A (100)-oriented surface of Rh2O3(II)-type Fe2O3 [Pbcn, #60] (6.9 Å thick layer) was studied in DFT (r2SCAN), where its surface energy equals 0.92 J/m2. In the lab, Fe2O3 (R-3c) shows a mean surface energy of 1.357 J/m². A (100)-oriented surface of matlockite-type BaFI [P4/nmm, #129] (11.5 Å thick layer) was studied in AM05, where its surface energy equals 0.34 J/m2.